First-principles data

1. AlB3N4, atomically thin sheet: PET-OMAD-S (machine-learned potential) (remark: doubtful: the cell and its end members may not have kept one structure) E_mix (reference: BN and AlN sheets of the same type) 254.3 meV per atom